RuCrO4 (010) surface [Cmmm, No. 65], thickness t = 9.6 Å / DFT-PBEsol (remark: doubtful) / density of states within about 0.2 eV of the Fermi level: 0.601 states/eV per atom / spin polarisation near the Fermi level: 25.91 % / largest spin moment on one atom: 1.719 μB
ScPtAg [P4/nmm, No. 129] / DFT (LDA) / density of states within about 0.2 eV of the Fermi level: 0.529 states/eV per atom
TaMn4Al3 (110) surface [P4/mmm, No. 123], thickness t = 10.6 Å / hybrid DFT (HSE06) / density of states within about 0.2 eV of the Fermi level: 0.376 states/eV per atom / spin polarisation near the Fermi level: -26.08 % / largest spin moment on one atom: 4.047 μB
MnFeB2 [Amm2], (010) surface, 4.3 Å film / hybrid DFT (HSE06) / density of states within about 0.2 eV of the Fermi level: 0.289 states/eV per atom / spin polarisation near the Fermi level: -32.88 % / largest spin moment on one atom: 3.658 μB
TaNbVW (110) surface [F-43m, No. 216], thickness t = 4.5 Å / DFT-PBEsol / density of states within about 0.2 eV of the Fermi level: 1.589 states/eV per atom
LaCu2, slab model of the (110) surface, approx. thickness 13 Å, Au instead of the outermost Cu / hybrid DFT (HSE06) / density of states within about 0.2 eV of the Fermi level: 0.535 states/eV per atom
face-centered cubic elemental rhodium (001) surface, thickness t = 13.2 Å / DFT (r2SCAN) / density of states within about 0.2 eV of the Fermi level: 1.391 states/eV per atom
Ti6C5O (010) surface [C2/m, No. 12], thickness t = 9.1 Å / hybrid DFT (HSE06) / density of states within about 0.2 eV of the Fermi level: 0.330 states/eV per atom
Ba5Sr2 [R-3m], (11-20) surface, 3.4 Å film / r²SCAN+D4 / density of states within about 0.2 eV of the Fermi level: 2.546 states/eV per atom
B2 ScAu (110) surface, thickness t = 4.7 Å / r²SCAN+SOC / density of states within about 0.2 eV of the Fermi level: 0.802 states/eV per atom
MgScPt, slab model of the (001) surface, thickness: approx. 8 Å, indexing: ordered cell, substitution: Hf for outermost Sc / MVS / density of states within about 0.2 eV of the Fermi level: 0.650 states/eV per atom
Fe4CoPdNi2 [I4mm, No. 107] / DFT-PBEsol / density of states within about 0.2 eV of the Fermi level: 0.803 states/eV per atom / spin polarisation near the Fermi level: -48.67 % / shear modulus (Hill average): 89.83 GPa / Young's modulus (Hill average): 235.9 GPa / elastic constant C11: 264.7 GPa / elastic constant C12: 180.1 GPa